* SiO2(101) (α-cristobalite, 4.9 single silanols/nm²), band of the O-H stretch of weakly hydrogen-bonded OH bonded to Si (the higher in wavenumber of 2 such; one mode per cell) at the reacting site after the step Mg-O-H* + HfCl4 → Mg-O-HfCl3* + HCl (earlier: MgCp2 binds at O-H and loses Cp as CpH, then H2O replaces the grafted group's Cp with OH, releasing CpH), 1.6 nm² supercell: GGA-PBEsol (remark: not checked against measurements; the product may have lower forms) infrared band strength per cell for out-of-plane polarisation 2.9 km/mol